Relaxed structures from a DFT study of an O vacancy near the interface of amorphous Al2O3 on ZnO(11-20)

They can include metastable forms and reference structures, such as a clean host or a free molecule. Learned potentials proposed many of the starting structures, and made any amorphous part.

A periodic cell (Al50O138Zn64), relaxed in r2SCAN:
252
Lattice="11.2082 0 0 0 10.4233 0 0 0 24.4161" pbc="T T T"
Zn 7.544 2.72 0.281
O 3.937 7.183 0.533
O 9.603 1.756 0.601
O 7.536 4.66 0.648
O 7.551 10.092 0.599
Zn 9.537 10.223 0.606
Zn 3.808 5.186 0.671
O 1.992 9.872 0.711
Zn 1.855 2.644 0.814
O 1.851 4.651 0.798
Zn 2.006 7.962 0.811
O 3.776 2.102 0.876
O 9.456 7.321 0.851
Zn 7.623 7.991 0.867
Zn 3.737 0.104 1.004
Zn 9.284 5.293 0.964
O 6.721 2.114 2.154
Zn 6.641 5.215 2.243
Zn 6.725 0.162 2.318
Zn 10.337 2.538 2.251
O 4.734 4.666 2.304
Zn 4.827 7.814 2.293
O 4.887 9.8 2.348
O 10.397 9.781 2.316
Zn 1.04 10.417 2.314
O 1.02 1.974 2.389
Zn 4.885 2.707 2.422
O 10.399 4.537 2.354
O 1.13 7.198 2.422
O 6.677 7.208 2.357
Zn 10.484 7.832 2.449
Zn 1.019 5.245 2.524
Zn 7.613 2.627 3.835
O 3.899 1.957 3.934
O 9.462 1.955 3.9
O 7.581 4.595 3.9
O 3.903 7.199 3.912
O 2.033 9.801 3.928
O 7.624 9.78 3.866
Zn 9.486 10.405 3.944
Zn 2.027 2.564 3.976
O 2.028 4.541 4.014
Zn 3.874 5.227 3.98
Zn 9.452 5.164 4
O 9.486 7.14 3.985
Zn 2.046 7.835 4.037
Zn 7.624 7.798 3.975
Zn 3.905 10.401 3.974
O 6.703 1.931 5.459
Zn 10.429 2.543 5.507
O 4.857 9.74 5.543
O 10.44 9.731 5.531
Zn 6.719 10.376 5.512
O 1.084 1.921 5.573
Zn 4.844 2.566 5.551
O 4.826 4.542 5.559
O 10.433 4.518 5.573
Zn 1.086 5.155 5.634
Zn 6.695 5.166 5.551
O 1.097 7.131 5.609
O 6.7 7.139 5.58
Zn 4.842 7.768 5.558
Zn 10.435 7.756 5.593
Zn 1.091 10.37 5.559
O 3.903 1.901 7.146
O 9.509 1.878 7.127
Zn 7.652 2.521 7.067
O 7.662 9.7 7.106
Zn 3.909 10.347 7.144
Zn 2.042 2.532 7.165
O 2.043 4.505 7.231
O 7.639 4.495 7.16
Zn 3.906 5.143 7.185
Zn 9.508 5.115 7.2
O 3.912 7.115 7.178
O 9.508 7.089 7.203
Zn 2.046 7.741 7.216
Zn 7.644 7.727 7.192
O 2.046 9.715 7.157
Zn 9.523 10.324 7.167
O 6.722 1.865 8.699
Zn 4.873 2.528 8.715
Zn 10.471 2.485 8.7
O 4.869 9.695 8.742
Zn 6.736 10.307 8.713
O 1.131 1.889 8.815
O 4.843 4.5 8.82
O 10.459 4.458 8.825
Zn 1.113 5.112 8.84
Zn 6.717 5.103 8.771
O 6.723 7.072 8.843
Zn 4.862 7.724 8.777
Zn 10.475 7.703 8.778
O 10.474 9.673 8.785
Zn 1.116 10.332 8.761
O 1.133 7.086 8.863
Zn 7.716 2.493 10.214
O 9.546 1.78 10.334
Zn 2.122 2.547 10.339
O 7.705 9.623 10.294
Zn 3.916 10.351 10.299
O 3.974 1.914 10.37
O 7.665 4.461 10.419
Zn 3.905 5.127 10.402
Zn 9.542 5.059 10.427
O 9.561 7.037 10.431
O 3.964 7.099 10.447
Zn 2.103 7.738 10.41
Zn 7.691 7.665 10.409
O 2.062 9.705 10.373
Zn 9.573 10.211 10.428
O 2.017 4.521 10.524
Zn 10.591 2.355 11.809
O 6.838 1.799 11.924
O 4.925 9.73 11.897
Zn 6.817 10.183 11.936
Zn 4.941 2.484 11.958
Zn 6.816 5.094 12.047
Zn 10.486 7.623 12.016
Zn 4.895 7.729 12.041
O 1.244 1.831 12.082
O 10.425 4.289 12.129
O 4.912 4.5 12.086
O 10.555 9.617 12.125
Zn 1.229 10.227 12.065
Zn 1.101 5.14 12.156
O 1.23 7.176 12.235
O 6.74 7.077 12.309
O 8.103 9.367 13.157
O 2.658 9.46 13.246
O 3.756 1.627 13.334
Al 7.838 2.3 13.274
O 9.196 6.503 13.283
O 9.446 1.548 13.397
O 2.484 4.198 13.425
Al 2.203 2.42 13.461
O 7.792 4.07 13.481
O 3.768 6.78 13.461
Al 4.188 10.329 13.462
Al 4.053 5.029 13.568
Al 7.88 7.666 13.578
Al 2.31 7.786 13.562
Al 9.592 4.816 13.653
Al 9.691 10.009 13.751
O 0.232 5.547 14.259
O 5.521 9.956 14.465
O 11.173 0.282 14.565
O 6.954 1.905 14.726
O 10.028 8.442 14.684
Al 10.607 1.969 14.845
O 1.026 2.745 14.756
O 5.07 4.203 14.821
O 9.715 3.669 15.027
Al 11.072 7.069 15.032
O 1.358 8.036 15.07
Al 1.301 4.484 15.219
Al 6.774 0.224 15.402
Al 6.709 3.558 15.367
O 7.579 7.641 15.353
O 8.557 10.25 15.643
Al 0.922 9.74 15.697
O 2.833 5.333 15.752
O 2.34 0.198 15.949
O 7.094 5.121 16.103
Al 9.07 8.217 16.215
Al 4.052 4.154 16.278
Al 6.478 6.75 16.396
O 4.97 7.689 16.405
O 10.176 1.851 16.587
O 10.273 6.812 16.573
O 3.785 2.578 16.711
Al 10.044 3.611 16.781
O 0.384 4.479 16.773
O 6.206 0.133 17.078
O 6.901 2.915 17.128
Al 3.505 6.667 17.074
Al 9.435 0.307 17.152
Al 2.998 1.162 17.18
O 10.999 9.705 17.177
O 4.625 5.269 17.54
O 1.763 6.782 17.698
O 8.732 8.848 17.828
Al 4.985 9.077 17.759
Al 7.304 4.654 17.858
Al 0.153 5.975 17.924
Al 6.88 1.418 18.14
O 9.074 4.351 18.075
O 7.129 6.612 18.061
O 3.875 10.381 18.158
O 3.891 7.765 18.522
O 8.557 0.944 18.555
O 2.045 1.516 18.708
Al 7.582 8.096 18.933
Al 11.005 9.018 18.851
O 2.77 4.174 19.059
O 10.67 7.289 19.122
Al 1.281 3.09 19.248
Al 4.493 4.523 19.172
Al 2.308 7.594 19.176
O 6.134 9.106 19.193
O 6.254 4.172 19.263
O 0.275 4.743 19.266
O 1.55 9.166 19.345
O 10.812 2.406 19.38
Al 2.722 0.073 19.505
Al 9.892 3.973 19.709
O 6.212 1.536 19.886
Al 9.62 1.307 20.112
O 10.298 9.988 20.15
O 8.601 2.809 20.342
O 2.128 6.603 20.536
O 8.161 7.744 20.536
Al 5.723 10.296 20.477
Al 6.942 3.166 20.579
Al 9.8 6.963 20.673
O 3.935 10.281 20.809
O 4.236 4.742 20.911
Al 2.403 4.811 20.85
O 9.472 5.241 20.911
O 1.659 3.134 21.014
O 6.894 4.423 21.847
O 11.04 7.704 21.755
O 6.669 9.697 21.848
O 1.387 0.162 21.938
Al 10.849 9.924 21.927
O 10.128 1.181 21.965
Al 7.118 7.817 22.149
Al 5.331 5.115 22.226
O 5.468 6.872 22.175
Al 1.599 7.143 22.192
Al 1.607 1.959 22.27
Al 8.673 4.958 22.544
O 1.892 5.336 22.499
Al 3.129 10.126 22.468
O 2.935 8.291 22.575
O 3.265 1.592 22.774
O 8.506 6.817 22.787
O 8.797 3.308 23.102
Al 10.101 2.252 23.395
Al 4.594 7.946 23.448
O 10.133 9.261 23.428
O 6.118 1.604 23.598
O 0.649 2.67 23.578
O 4.633 4.185 23.571
O 10.309 5.349 23.609
Al 10.194 7.414 23.58
O 4.531 9.825 23.634
Al 6.366 10.198 23.621
Al 4.547 2.409 23.713
O 6.411 8.275 23.817
Al 0.841 5.202 23.868
O 0.839 7.073 23.941

A periodic cell (Al50O138Zn64, charge +2), relaxed in r2SCAN:
252
Lattice="11.2082 0 0 0 10.4233 0 0 0 24.4161" pbc="T T T"
Zn 7.531 2.688 0.268
O 3.932 7.153 0.545
O 9.628 1.735 0.6
O 7.558 10.047 0.618
Zn 9.543 10.201 0.604
O 7.537 4.609 0.681
Zn 3.811 5.155 0.656
Zn 1.861 2.615 0.813
O 1.856 4.616 0.792
Zn 1.993 7.922 0.795
O 1.995 9.83 0.76
O 3.776 2.073 0.883
O 9.457 7.278 0.855
Zn 7.628 7.942 0.861
Zn 3.741 0.072 0.988
Zn 9.286 5.25 0.952
O 6.717 2.084 2.186
Zn 10.334 2.522 2.25
Zn 6.635 5.199 2.245
Zn 6.726 0.133 2.321
O 4.73 4.647 2.307
Zn 4.824 7.797 2.278
O 10.388 9.766 2.339
Zn 1.032 10.398 2.327
O 1.019 1.957 2.396
Zn 4.884 2.687 2.416
O 10.402 4.519 2.368
O 1.123 7.182 2.439
O 6.674 7.191 2.376
Zn 10.479 7.813 2.436
O 4.882 9.784 2.363
Zn 1.023 5.231 2.496
Zn 7.612 2.623 3.841
O 9.463 1.956 3.918
O 7.584 4.591 3.911
O 3.903 7.201 3.923
O 7.619 9.782 3.9
Zn 9.481 10.406 3.949
O 3.896 1.96 3.952
Zn 2.023 2.566 3.967
O 2.026 4.543 4.011
Zn 3.869 5.228 3.962
Zn 9.452 5.167 3.986
O 9.484 7.144 3.998
Zn 2.046 7.839 4.026
Zn 7.623 7.801 3.971
O 2.028 9.805 3.962
Zn 3.901 10.403 3.967
O 6.703 1.952 5.492
Zn 4.844 2.588 5.547
Zn 10.425 2.564 5.509
Zn 6.691 5.189 5.532
Zn 4.843 7.793 5.547
Zn 6.711 10.398 5.526
O 1.081 1.943 5.583
O 10.433 4.539 5.577
O 4.825 4.563 5.557
Zn 1.082 5.181 5.606
O 1.097 7.156 5.62
O 6.699 7.162 5.597
Zn 10.436 7.781 5.583
O 4.848 9.764 5.561
O 10.43 9.756 5.564
Zn 1.081 10.394 5.567
O 9.51 1.917 7.146
Zn 7.651 2.552 7.09
O 7.645 4.527 7.139
O 7.651 9.742 7.138
Zn 3.901 10.387 7.147
O 3.904 1.94 7.159
Zn 2.043 2.57 7.158
O 2.046 4.543 7.207
Zn 3.904 5.182 7.165
Zn 9.507 5.153 7.188
O 9.509 7.128 7.206
O 3.914 7.154 7.183
Zn 2.05 7.784 7.208
Zn 7.649 7.771 7.191
O 2.038 9.756 7.18
Zn 9.512 10.365 7.189
O 6.729 1.91 8.736
Zn 10.465 2.53 8.72
Zn 4.88 2.569 8.721
Zn 6.721 5.158 8.73
Zn 6.729 10.353 8.748
O 1.128 1.937 8.807
O 4.854 4.543 8.789
O 10.467 4.504 8.806
Zn 1.112 5.164 8.8
O 6.724 7.128 8.844
Zn 4.865 7.778 8.773
Zn 10.476 7.76 8.771
O 4.857 9.748 8.754
O 10.457 9.729 8.819
Zn 1.099 10.382 8.775
O 1.134 7.138 8.857
O 9.545 1.823 10.345
Zn 7.709 2.529 10.281
Zn 2.114 2.588 10.338
O 7.685 4.504 10.322
O 7.692 9.676 10.328
Zn 3.899 10.398 10.317
O 3.972 1.963 10.369
O 2.055 4.565 10.434
Zn 9.554 5.106 10.419
Zn 3.932 5.168 10.378
O 3.959 7.142 10.429
O 9.566 7.087 10.399
Zn 7.697 7.717 10.418
Zn 2.103 7.797 10.406
O 2.041 9.761 10.386
Zn 9.563 10.252 10.487
Zn 10.537 2.401 11.861
O 4.925 9.766 11.889
O 6.844 1.846 11.994
O 1.211 1.859 12.048
Zn 4.957 2.514 11.969
O 4.948 4.535 12.045
Zn 6.853 5.117 11.983
Zn 10.467 7.665 12.028
Zn 4.886 7.769 12.037
Zn 6.822 10.235 11.999
O 10.544 4.365 12.053
Zn 1.161 5.197 12.085
Zn 1.177 10.256 12.097
O 6.729 7.096 12.237
O 1.232 7.225 12.203
O 10.51 9.643 12.183
O 8.011 4.144 13.187
O 9.22 6.559 13.171
O 8.068 9.331 13.185
O 2.648 9.492 13.218
O 3.74 1.665 13.304
O 2.48 4.231 13.265
O 9.41 1.589 13.424
Al 7.815 2.43 13.379
Al 2.191 2.477 13.399
O 3.753 6.804 13.433
Al 4.032 5.045 13.503
Al 2.304 7.821 13.55
Al 4.168 10.368 13.45
Al 9.653 4.875 13.57
Al 7.858 7.622 13.551
Al 9.611 10.008 13.88
O 0.223 5.642 14.253
O 5.499 9.994 14.454
O 11.17 0.286 14.581
O 1.048 2.781 14.725
O 6.821 1.983 14.762
Al 10.605 1.988 14.83
O 4.872 4.226 14.835
O 9.961 8.405 14.803
O 9.796 3.727 14.977
Al 11.14 7.138 15.107
O 1.397 8.127 15.091
Al 1.148 4.508 15.244
O 7.545 7.389 15.315
Al 6.777 0.239 15.376
O 8.549 10.386 15.531
Al 0.992 9.853 15.736
Al 6.157 3.235 15.801
O 2.654 5.359 15.753
O 2.412 0.367 15.887
O 6.853 4.863 16.2
Al 3.849 4.238 16.304
Al 9.004 7.889 16.257
Al 6.375 6.571 16.393
O 4.96 7.67 16.379
O 10.15 1.851 16.559
O 10.317 6.694 16.601
O 4.238 2.601 16.678
Al 10.005 3.599 16.755
O 0.374 4.416 16.846
O 6.265 0.042 17.059
Al 9.454 0.239 17.082
Al 3.206 1.236 17.121
Al 3.471 6.751 17.083
O 11.072 9.741 17.208
O 6.977 2.723 17.328
O 4.536 5.331 17.524
O 1.76 6.819 17.736
O 8.702 8.794 17.707
Al 5.052 9.065 17.727
Al 7.334 4.545 17.906
Al 0.187 5.941 17.988
O 7.178 6.559 18
O 9.103 4.341 18.086
O 3.961 10.397 18.102
Al 6.96 1.223 18.242
O 3.906 7.82 18.517
O 8.645 0.796 18.576
O 2.164 1.56 18.594
Al 7.607 8.052 18.899
Al 11.071 9.029 18.869
O 2.776 4.146 18.965
O 10.682 7.296 19.123
Al 1.304 3.053 19.208
Al 4.482 4.542 19.158
Al 2.345 7.627 19.214
O 6.177 9.088 19.186
O 6.222 4.164 19.271
O 0.321 4.728 19.341
O 1.604 9.208 19.349
Al 2.792 0.101 19.428
O 10.849 2.369 19.374
Al 9.919 3.933 19.719
O 6.256 1.454 19.936
Al 9.658 1.259 20.105
O 10.341 9.945 20.186
O 8.608 2.765 20.298
O 2.14 6.6 20.535
O 8.164 7.704 20.512
Al 5.734 10.233 20.51
Al 6.945 3.119 20.566
Al 9.804 6.938 20.67
Al 2.357 4.793 20.806
O 3.938 10.258 20.786
O 4.192 4.739 20.885
O 9.464 5.209 20.9
O 1.72 3.069 20.964
O 6.875 4.378 21.831
O 11.036 7.642 21.776
O 6.676 9.637 21.872
O 1.384 0.145 21.994
O 10.139 1.167 21.971
Al 10.861 9.911 21.959
Al 5.307 5.08 22.197
O 5.461 6.839 22.172
Al 1.591 7.097 22.203
Al 7.112 7.774 22.151
Al 1.622 1.946 22.267
Al 8.661 4.925 22.527
O 1.852 5.283 22.461
Al 3.126 10.095 22.452
O 2.925 8.257 22.583
O 3.275 1.562 22.779
O 8.496 6.78 22.787
O 8.773 3.274 23.094
Al 10.102 2.247 23.388
Al 4.587 7.908 23.45
O 10.147 9.223 23.447
O 6.12 1.559 23.632
O 0.654 2.716 23.554
O 4.629 4.154 23.559
O 10.292 5.301 23.607
Al 10.202 7.367 23.578
O 4.526 9.79 23.629
Al 6.367 10.15 23.64
Al 4.552 2.378 23.715
Al 0.827 5.106 23.842
O 6.4 8.229 23.837
O 0.84 7.001 23.954

A periodic cell (Al50O138Zn64, charge +2), relaxed in r2SCAN:
252
Lattice="11.2082 0 0 0 10.4233 0 0 0 24.4161" pbc="T T T"
Zn 7.556 2.674 0.242
O 3.929 7.139 0.522
O 9.63 1.755 0.572
Zn 3.815 5.128 0.602
O 7.535 10.037 0.612
Zn 9.527 10.219 0.617
O 7.535 4.586 0.681
O 3.772 2.077 0.802
Zn 1.838 2.591 0.751
O 1.839 4.612 0.814
Zn 2.01 7.93 0.85
O 1.998 9.823 0.822
Zn 3.748 0.071 0.929
O 9.427 7.299 0.875
Zn 7.592 7.951 0.867
Zn 9.26 5.269 0.988
O 6.7 2.078 2.18
Zn 10.325 2.529 2.245
Zn 6.615 5.183 2.237
Zn 6.7 0.13 2.32
O 4.706 4.637 2.279
Zn 4.8 7.795 2.277
O 1.017 1.976 2.373
Zn 4.856 2.668 2.377
O 10.386 4.527 2.388
O 6.65 7.181 2.377
O 4.854 9.785 2.353
O 10.369 9.783 2.355
Zn 1.02 10.414 2.359
Zn 1.014 5.219 2.529
O 1.103 7.174 2.463
Zn 10.464 7.829 2.455
Zn 7.586 2.623 3.84
O 3.888 1.96 3.938
O 9.447 1.966 3.914
O 7.559 4.595 3.917
O 3.891 7.201 3.933
O 7.588 9.787 3.914
Zn 2.011 2.565 3.96
O 2.021 4.542 4.035
Zn 3.866 5.222 3.955
Zn 9.428 5.174 4.005
O 9.461 7.153 4.011
Zn 2.031 7.842 4.047
Zn 7.595 7.802 3.978
O 2.011 9.807 3.992
Zn 3.889 10.398 3.977
Zn 9.453 10.414 3.967
O 6.684 1.958 5.498
Zn 10.406 2.571 5.514
Zn 6.669 5.194 5.543
Zn 6.683 10.402 5.547
O 1.065 1.952 5.582
Zn 4.819 2.587 5.553
O 10.412 4.548 5.594
O 4.801 4.568 5.571
Zn 1.066 5.185 5.623
O 1.076 7.162 5.639
O 6.676 7.17 5.61
Zn 4.816 7.799 5.572
Zn 10.413 7.79 5.599
O 4.815 9.774 5.603
O 10.403 9.768 5.587
Zn 1.062 10.4 5.593
Zn 7.624 2.562 7.101
O 3.893 1.946 7.18
O 9.488 1.93 7.154
Zn 2.03 2.578 7.16
O 7.62 4.541 7.157
O 2.03 4.551 7.219
Zn 3.891 5.186 7.194
Zn 9.485 5.166 7.206
O 9.483 7.143 7.223
O 3.899 7.166 7.221
Zn 2.03 7.79 7.227
Zn 7.619 7.782 7.21
O 2.02 9.762 7.203
O 7.612 9.757 7.179
Zn 3.89 10.389 7.222
Zn 9.48 10.377 7.211
O 6.708 1.921 8.749
Zn 10.446 2.546 8.728
Zn 6.687 5.176 8.745
O 1.107 1.95 8.809
Zn 4.851 2.572 8.763
O 10.447 4.52 8.826
O 4.825 4.554 8.833
Zn 1.101 5.169 8.818
Zn 4.828 7.795 8.829
Zn 10.452 7.774 8.79
Zn 1.078 10.395 8.791
Zn 6.687 10.364 8.792
O 1.111 7.148 8.876
O 6.691 7.149 8.863
O 10.423 9.747 8.852
O 4.809 9.769 8.876
Zn 2.123 2.575 10.334
Zn 7.673 2.576 10.288
O 9.51 1.849 10.354
O 3.978 1.953 10.422
O 7.644 4.548 10.35
O 2.066 4.554 10.43
Zn 9.521 5.125 10.434
O 9.524 7.106 10.408
Zn 2.086 7.822 10.418
O 7.638 9.684 10.401
O 2.004 9.785 10.406
Zn 3.94 5.185 10.457
O 3.947 7.172 10.506
Zn 7.65 7.716 10.451
Zn 9.507 10.282 10.502
Zn 3.892 10.382 10.514
Zn 10.514 2.448 11.855
O 1.168 1.879 12.038
O 6.846 1.881 12.002
Zn 4.945 2.531 12.042
Zn 6.826 5.155 12.04
Zn 10.434 7.648 12.039
Zn 6.749 10.285 12.023
O 10.541 4.407 12.066
O 4.931 4.561 12.131
Zn 1.165 5.194 12.063
Zn 4.841 7.802 12.147
Zn 1.069 10.269 12.09
O 1.181 7.198 12.179
O 10.388 9.629 12.233
O 4.876 9.8 12.188
O 6.716 7.16 12.289
O 2.53 9.435 13.118
O 8.044 4.164 13.164
O 9.178 6.589 13.198
O 3.669 1.703 13.3
O 2.446 4.274 13.288
O 9.454 1.591 13.438
Al 2.148 2.53 13.375
Al 7.865 2.456 13.36
O 7.861 9.483 13.448
O 3.711 6.794 13.515
Al 2.24 7.779 13.529
Al 9.658 4.907 13.596
Al 4.022 5.023 13.647
Al 7.835 7.681 13.62
Al 3.883 10.415 13.736
Al 9.614 10.034 13.953
O 0.234 5.671 14.299
O 0.039 0.287 14.608
O 6.934 1.988 14.749
O 1.066 2.776 14.749
O 9.889 8.39 14.807
Al 10.637 1.995 14.851
O 4.888 4.192 14.924
O 5.237 10.281 14.878
O 9.815 3.73 14.983
Al 11.125 7.173 15.14
O 1.391 8.129 15.09
Al 6.926 0.263 15.334
Al 1.162 4.501 15.267
O 7.461 7.417 15.361
O 2.811 0.186 15.506
O 8.67 0.017 15.602
Al 1.198 9.899 15.697
Al 6.218 3.232 15.813
O 2.728 5.155 15.836
O 7.048 4.843 16.146
Al 8.962 7.84 16.28
Al 4.385 0.555 16.402
Al 6.321 6.429 16.386
O 4.887 7.536 16.428
O 4.636 2.334 16.513
O 10.241 1.874 16.591
Al 3.777 3.87 16.577
O 10.306 6.692 16.616
Al 10 3.608 16.766
O 0.37 4.418 16.865
O 6.306 0.301 17.022
Al 3.464 6.444 17.038
Al 9.611 0.243 17.11
O 0.028 9.751 17.183
O 7.243 2.811 17.333
O 4.765 5.192 17.405
O 1.79 6.735 17.695
O 8.791 8.798 17.715
O 3.974 9.969 17.842
Al 7.45 4.569 17.907
Al 0.194 5.898 17.983
O 7.206 6.57 17.972
Al 4.967 8.548 17.958
Al 7.117 1.319 18.225
O 9.254 4.458 18.155
O 3.036 3.785 18.341
O 8.759 0.779 18.587
O 2.09 1.346 18.654
O 3.994 7.304 18.712
Al 11.204 9.011 18.843
Al 7.701 8.037 18.877
Al 1.477 2.886 19.096
Al 4.544 4.484 19.065
O 10.753 7.269 19.124
O 6.222 9.008 19.141
Al 2.358 7.474 19.209
Al 2.896 10.417 19.187
O 6.292 4.157 19.269
O 1.73 9.075 19.29
O 10.937 2.403 19.379
O 0.603 4.713 19.404
Al 10.065 3.937 19.756
O 6.359 1.444 19.905
Al 9.759 1.258 20.088
O 10.456 9.931 20.147
O 8.697 2.789 20.273
Al 5.812 10.224 20.444
O 8.213 7.678 20.497
Al 7.031 3.117 20.556
O 2.03 6.603 20.596
O 4.016 10.186 20.626
O 4.03 4.758 20.716
Al 9.862 6.958 20.67
O 1.87 3.065 20.87
Al 2.13 4.833 20.859
O 9.605 5.216 20.934
O 6.851 4.377 21.803
O 11.036 7.71 21.802
O 6.707 9.613 21.833
O 10.153 1.131 21.936
Al 10.9 9.877 21.947
O 1.422 0.106 21.986
Al 5.228 5.064 22.047
O 5.448 6.819 22.115
Al 7.112 7.745 22.126
Al 1.695 1.907 22.166
Al 1.571 7.145 22.248
Al 3.188 10.075 22.311
Al 8.702 4.935 22.532
O 1.787 5.301 22.522
O 3.359 1.524 22.65
O 2.95 8.249 22.552
O 8.505 6.777 22.779
O 8.812 3.271 23.046
Al 10.136 2.222 23.346
O 4.571 4.151 23.439
Al 4.59 7.892 23.422
O 0.704 2.62 23.474
O 10.131 9.252 23.458
O 6.148 1.557 23.598
Al 4.569 2.37 23.636
Al 10.17 7.413 23.606
O 4.543 9.781 23.573
Al 6.377 10.141 23.602
O 10.283 5.32 23.661
O 6.4 8.204 23.8
Al 0.805 5.199 23.926
O 0.822 7.062 23.99
